Calculated properties

At the RPBE//r2SCAN+rVV10 level, the reaction O-BCl2* + H2O2 → O-BCl(OOH)* + HCl (co-reactant's ligand exchange; following O-H* + BCl3 → O-BCl2* + HCl; the grafted B is bonded to one O of the surface) on low-cristobalite SiO2(101) carrying 4.9 single (Q³) SiOH groups per 100 Å² (lateral cell size 1.63 nm²) (remark: not checked against measurements) shows an adsorption energy before reaction (negative if bound) of -0.14 eV, a reaction energy (from the separated reactants to the separated products) of -0.35 eV, a reaction energy (from the separated reactants to the separated products, at the best site found) of -0.59 eV, a reaction energy (from the separated reactants to the adsorbed products, before desorption) of -0.48 eV and a desorption energy of the gaseous product of 0.13 eV.

At the r2SCAN+rVV10 level, the reaction NH3(g) + Cl* → NH2* + HCl(g) (exchange with a surface group; the molecule's H atom bonds to the surface group's Cl atom, and the rest of the molecule stays on the surface) at a surface Ga atom on otherwise uncovered (10-10) surface of GaN (H on an adjacent N, 1.32 nm² surface cell) (remark: not checked against measurements) shows an adsorption energy before reaction (negative if bound) of -1.90 eV, a reaction energy (from the separated reactants to the separated products) of 1.49 eV, a reaction energy (from the separated reactants to the adsorbed products, before desorption) of 0.83 eV and a desorption energy of the gaseous product of 0.66 eV.